Computed values

HfTi2 (P-62m, no. 189) by PBEsol+DMFT => maximum dynamically screened moment of a d shell in the paramagnetic state 0.158 μB, largest instantaneous d-shell magnetic moment 1.662 μB, QP mass enhancement 1.168
Mn2Mo (Fmmm, no. 69) by PBEsol+DMFT => maximum dynamically screened moment of a d shell in the paramagnetic state 2.359 μB, largest instantaneous d-shell magnetic moment 2.957 μB
RbKNaRhH6 (P3m1) by PBEsol+DMFT => maximum dynamically screened moment of a d shell in the paramagnetic state 0.000 μB, largest instantaneous d-shell magnetic moment 1.047 μB
Sc2Ti3Ir (R-3m) by PBEsol+DMFT => maximum dynamically screened moment of a d shell in the paramagnetic state 0.360 μB, largest instantaneous d-shell magnetic moment 1.677 μB, QP mass enhancement 1.166
ZrNi2B2 (I4/mmm, no. 139) by PBEsol+DMFT => maximum dynamically screened moment of a d shell in the paramagnetic state 0.092 μB, largest instantaneous d-shell magnetic moment 1.077 μB, QP mass enhancement 1.199
VRuAgAu (Pmmm) by PBEsol+DMFT => maximum dynamically screened moment of a d shell in the paramagnetic state 1.189 μB, largest instantaneous d-shell magnetic moment 2.214 μB, QP mass enhancement 2.054
ScTiIn (Cmcm, no. 63) by PBEsol+DMFT => maximum dynamically screened moment of a d shell in the paramagnetic state 1.208 μB, largest instantaneous d-shell magnetic moment 1.939 μB
Ti2Ag5Au (Cmmm, no. 65) by PBEsol+DMFT => maximum dynamically screened moment of a d shell in the paramagnetic state 0.901 μB, largest instantaneous d-shell magnetic moment 1.855 μB, QP mass enhancement 1.724
Cs2PdH6 (Fm-3m), at 3 GPa by PBEsol+DMFT => maximum dynamically screened moment of a d shell in the paramagnetic state 0.000 μB, largest instantaneous d-shell magnetic moment 0.836 μB
Ti2FeIr2PtAl2 (P-4m2, no. 115) by PBEsol+DMFT => maximum dynamically screened moment of a d shell in the paramagnetic state 0.590 μB, largest instantaneous d-shell magnetic moment 1.736 μB, QP mass enhancement 1.503
MnCu4In (F-43m, no. 216), uniaxial strain ε = +1% along [110] by PBEsol+DMFT => maximum dynamically screened moment of a d shell in the paramagnetic state 3.732 μB, largest instantaneous d-shell magnetic moment 3.830 μB
RuCo5 (P-62m, no. 189) by PBEsol+DMFT => maximum dynamically screened moment of a d shell in the paramagnetic state 0.526 μB, largest instantaneous d-shell magnetic moment 1.565 μB, QP mass enhancement 1.797
WCo4Al3 (I4/mmm, no. 139) by PBEsol+DMFT => maximum dynamically screened moment of a d shell in the paramagnetic state 0.401 μB, largest instantaneous d-shell magnetic moment 1.411 μB, QP mass enhancement 1.728
BaIr2Ni (R3m, no. 160) by PBEsol+DMFT => maximum dynamically screened moment of a d shell in the paramagnetic state 0.172 μB, largest instantaneous d-shell magnetic moment 1.028 μB, QP mass enhancement 1.196
BaNiPF (P4/nmm) by PBEsol+DMFT => maximum dynamically screened moment of a d shell in the paramagnetic state 0.019 μB, largest instantaneous d-shell magnetic moment 0.917 μB, QP mass enhancement 1.115
Pt2PdSi (Fmmm, no. 69) by PBEsol+DMFT => maximum dynamically screened moment of a d shell in the paramagnetic state 0.012 μB, largest instantaneous d-shell magnetic moment 0.757 μB, QP mass enhancement 1.010
La6MoSe12 (R-3, no. 148) by PBEsol+DMFT => maximum dynamically screened moment of a d shell in the paramagnetic state 0.382 μB, largest instantaneous d-shell magnetic moment 1.802 μB
Ti3Zn2Cd (Cmmm, no. 65) by PBEsol+DMFT => maximum dynamically screened moment of a d shell in the paramagnetic state 0.583 μB, largest instantaneous d-shell magnetic moment 1.808 μB, QP mass enhancement 1.608
TiTaPtAl5 (Pmm2, no. 25) by PBEsol+DMFT => maximum dynamically screened moment of a d shell in the paramagnetic state 0.181 μB, largest instantaneous d-shell magnetic moment 1.655 μB, QP mass enhancement 1.077
Ti6HfAl (P-6m2, no. 187) by PBEsol+DMFT => maximum dynamically screened moment of a d shell in the paramagnetic state 0.174 μB, largest instantaneous d-shell magnetic moment 1.673 μB, QP mass enhancement 1.198
Ba2CrNbS4O2 (I4/mmm, no. 139) by PBEsol+DMFT (remark: not the ground state) => maximum dynamically screened moment of a d shell in the paramagnetic state 3.025 μB, largest instantaneous d-shell magnetic moment 3.224 μB
Hf2MoSiC4 (P3m1, no. 156), +2.25% strain along [1-100], no Poisson relaxation by PBEsol+DMFT => maximum dynamically screened moment of a d shell in the paramagnetic state 0.209 μB, largest instantaneous d-shell magnetic moment 1.738 μB, QP mass enhancement 1.145
Ti2VB2 (P4/mbm, no. 127) by PBEsol+DMFT => maximum dynamically screened moment of a d shell in the paramagnetic state 0.746 μB, largest instantaneous d-shell magnetic moment 1.990 μB, QP mass enhancement 1.500
CaFe2Si2 (I4/mmm, no. 139), uniaxial strain ε = +2% along [100] by PBEsol+DMFT => maximum dynamically screened moment of a d shell in the paramagnetic state 1.178 μB, largest instantaneous d-shell magnetic moment 2.024 μB, QP mass enhancement 2.605
LaFe2Al (R-3m) by PBEsol+DMFT => maximum dynamically screened moment of a d shell in the paramagnetic state 1.403 μB, largest instantaneous d-shell magnetic moment 2.162 μB, QP mass enhancement 3.392
LiNbIrIn (F-43m) by PBEsol+DMFT => maximum dynamically screened moment of a d shell in the paramagnetic state 0.000 μB, largest instantaneous d-shell magnetic moment 1.732 μB
MnNi2Ga (P4/mmm), on the lattice of MnIr2Ga by PBEsol+DMFT => maximum dynamically screened moment of a d shell in the paramagnetic state 3.802 μB, largest instantaneous d-shell magnetic moment 3.908 μB
Sn2VS3Se3 (P3m1, no. 156), P = 1 GPa by PBEsol+DMFT => maximum dynamically screened moment of a d shell in the paramagnetic state 1.136 μB, largest instantaneous d-shell magnetic moment 2.011 μB, QP mass enhancement 2.033
CrCu5 (Cmmm) by PBEsol+DMFT (remark: not the ground state) => maximum dynamically screened moment of a d shell in the paramagnetic state 4.087 μB, largest instantaneous d-shell magnetic moment 4.205 μB
BaCu2O3 (Cmmm, no. 65) by PBEsol+DMFT => maximum dynamically screened moment of a d shell in the paramagnetic state 0.789 μB, largest instantaneous d-shell magnetic moment 0.920 μB
CoSn2 (cobalt distannide) (Fm-3m, no. 225) by PBEsol+DMFT => maximum dynamically screened moment of a d shell in the paramagnetic state 0.123 μB, largest instantaneous d-shell magnetic moment 1.335 μB, QP mass enhancement 1.247
CuO (copper(II) oxide) (P4_2/mmc, no. 131) by PBEsol+DMFT => maximum dynamically screened moment of a d shell in the paramagnetic state 0.831 μB, largest instantaneous d-shell magnetic moment 0.937 μB